We ran rev-vdW-DF2 on a parallel bilayer of H-WTe2 sliding from AbA BcB to AbA CaC stacking (sites lettered from the bottom, anions in capitals) (remark: not checked against measurements) and found that its in-plane lattice parameter a constrained to the monolayer value is 3.531 Å, its change in the electrostatic potential step (top vacuum minus bottom vacuum) is 112.6 mV, its switchable 2D polarisation (half the magnitude of the change in vertical dipole per unit area) is 0.499 pC/m, its 2D elastic stiffness c11 (single layer) is 94.0 N/m and its 2D elastic stiffness c12 (single layer) is 15.5 N/m. When a 6-layer stack of BN in Ab Ca Ab Bc Ab Bc stacking (stacking sequence read from the bottom up, capital letters denote anions) is calculated with optB86b-vdW (remark: not checked against measurements), the in-plane lattice parameter a constrained to the monolayer value is 2.510 Å, the electrostatic potential step Δφ across the slab (vacuum above minus below) is 146.2 mV and the out-of-plane 2D polarisation (positive upwards) is 1.294 pC/m. We ran LDA on a 5-layer stack of H-MoTe2 in AbA BcB AbA CaC AbA stacking (stacking sequence read from the bottom up, capital letters denote anions) (remark: not checked against measurements) and found that its in-plane lattice parameter a constrained to the monolayer value is 3.465 Å, its electrostatic potential step Δφ across the slab (vacuum above minus below) is -1.1 mV and its out-of-plane 2D polarisation (positive upwards) is -0.010 pC/m. When a bilayer of GaSe-type Ga2SSe (S-Ga-Ga-Se from the bottom) on PtSe2 sliding from AbC AccA to AbC BaaB stacking (bottom-up stacking notation, uppercase anions, strained into a commensurate 1×1 cell) is calculated with optB86b-vdW (remark: not checked against measurements), the lattice parameter is 3.696 Å, the change in the electrostatic potential step (top vacuum minus bottom vacuum) is -92.2 mV and the switchable 2D polarisation (half the magnitude of the change in vertical dipole per unit area) is 0.408 pC/m. We ran r2SCAN+rVV10 on a bilayer of GaSe-type GaInSe2 (Se-In-Ga-Se from the bottom) on SnSe2 sliding from AbC AccA to AbC BaaB stacking (sites lettered from the bottom, anions in capitals, strained to a common lattice) (remark: not checked against measurements) and found that its lattice parameter is 3.844 Å, its ε_biax(SnSe₂ layer) is 0.74 %, its biaxial strain of the GaSe-type GaInSe2 (Se-In-Ga-Se from the bottom) layer is -0.74 %, its magnitude of the electrostatic potential step across a lone GaSe-type GaInSe2 layer on this lattice is 0.282 V, its change in the electrostatic potential step (top vacuum minus bottom vacuum) is -46.0 mV and its switchable 2D polarisation (half the magnitude of the change in vertical dipole per unit area) is 0.204 pC/m. When a bilayer of GaSe-type In2SSe (S-In-In-Se from the bottom) on GaSe-type In2SSe (Se-In-In-S from the bottom) sliding from AbbA BccB to AbbA CaaC stacking (sites lettered from the bottom, anions in capitals) is calculated with optB86b-vdW (remark: not checked against measurements), the in-plane lattice parameter a constrained to the monolayer value is 3.945 Å, the change in the electrostatic potential step (top vacuum minus bottom vacuum) is -54.7 mV, the switchable 2D polarisation (half the magnitude of the change in vertical dipole per unit area) is 0.242 pC/m, the 2D elastic stiffness c11 (single layer) is 56.0 N/m and the 2D elastic stiffness c12 (single layer) is 15.7 N/m. When an antiparallel bilayer of CdI2-type ZnCl2 on GaS sliding from AbbA BaC to AbbA CbA stacking (bottom-up stacking notation, uppercase anions, strained into a commensurate 1×1 cell) is calculated with rev-vdW-DF2 (remark: not checked against measurements), the lattice parameter is 3.582 Å, the change in the electrostatic potential step (top vacuum minus bottom vacuum) is 12.6 mV, the switchable 2D polarisation (half the magnitude of the change in vertical dipole per unit area) is 0.056 pC/m and the peak interlayer shear stress (out of AbbA CbA stacking) is 248 MPa. When PtSSe on ZrS₂ with the Se plane at the interface (Se-Pt-S upward), sliding from AbC AbC to AbC BcA stacking (bottom-up stacking notation, uppercase anions, strained into a commensurate 1×1 cell) is calculated with r2SCAN+rVV10 (remark: not checked against measurements), the lattice parameter is 3.640 Å, the ε_biax(ZrS₂ layer) is -1.01 %, the biaxial strain ε of the PtSSe layer (Se-Pt-S from the bottom) is 0.92 %, the magnitude of the electrostatic potential step across a lone PtSSe layer on this lattice is 0.736 V, the change in the electrostatic potential step (top vacuum minus bottom vacuum) is 25.9 mV and the switchable 2D polarisation (half the magnitude of the change in vertical dipole per unit area) is 0.115 pC/m. We ran optB86b-vdW on a parallel bilayer of GaSe-type AlS on PtS2 sliding from AbC AbbA to AbC BccB stacking (bottom-up stacking notation, uppercase anions, strained into a commensurate 1×1 cell) (remark: not checked against measurements) and found that its lattice parameter is 3.553 Å, its change in the electrostatic potential step (top vacuum minus bottom vacuum) is -128.5 mV, its switchable 2D polarisation (half the magnitude of the change in vertical dipole per unit area) is 0.569 pC/m and its peak interlayer shear stress (out of AbC AbbA stacking) is 402 MPa. We ran rev-vdW-DF2 on bilayer In₂S₃ in the α-In₂Se₃ structure, fourfold sides pointing away from the interface, on the sliding path from AbBcA BaCcB to AbBcA CbAaC stacking (at 2 GPa vertical pressure, sites listed from the bottom up, capitals for anions) (remark: not checked against measurements; a layer's own planes slip at some shifts, so it may keep its form only by symmetry) and found that its in-plane lattice parameter a constrained to the monolayer value is 3.891 Å, its change in the electrostatic potential step (top vacuum minus bottom vacuum) is -40.6 mV and its switchable 2D polarisation (half the magnitude of the change in vertical dipole per unit area) is 0.180 pC/m. When a bilayer of MoSSe (Se-Mo-S from the bottom) on MoSSe (S-Mo-Se from the bottom) sliding from AbA BcB to AbA CaC stacking (at +4% biaxial strain, sites lettered from the bottom, anions in capitals) is calculated with LDA (remark: not checked against measurements), the in-plane lattice parameter a constrained to the monolayer value with the stated strain applied is 3.309 Å, the change in the electrostatic potential step (top vacuum minus bottom vacuum) is 143.6 mV, the switchable 2D polarisation (half the magnitude of the change in vertical dipole per unit area) is 0.636 pC/m, the barrier to relative in-plane translation of the layers is 22.20 meV per unit cell, the E_barrier/A for interlayer sliding is 2.341 meV/Å² and the peak interlayer shear stress τ_max is 629 MPa.